Task: estimate the PET-MAD-S 1.6 (machine-learned potential) result for tetragonal strontium thiogallate (space group I422).
Answer: atomic volume 23.7 Å³ per atom